First-principles data

formula & symmetry & theory & remark & result \\
\hline
Fr2Ag3I2Br3 & C2/m & PET-MAD-S 1.6 (machine-learned potential) & - & volume 36 Å³/atom \\
Li2Ga2S3Se & C2 & HISS & without LO-TO splitting & highest optical phonon frequency at Γ 383 cm^-1 \\